evGW@r2SCAN predicts that Na3Ag3As2 (space group R-3m) has an optical absorption threshold at 10 per micron of 1.515 eV, a reflectivity at 589 nm of 40.65 %, a real refractive index (589 nm) of 3.626, an imaginary refractive index (589 nm) of 1.743, a real refractive index (193 nm) of 1.076 and an imaginary refractive index (193 nm) of 1.603.